DFT results

Compound, System, Theory, Remark, Initial-state O 1s core-level shift (CLS) from the mean O binding energy in the defect-free film [eV]
amorphous In-Ga-Zn oxide (In:Ga:Zn = 2:1:2), "O atom (neighbours Zn at 1.94 Å (which has 4 O), Zn at 2.05 Å (4 O), In at 2.15 Å (6 O), In at 2.21 Å (5 O)), defect-free, quenched sample 4", DFT-r2SCAN, not checked against measurements; a learned potential made the glass, 0.06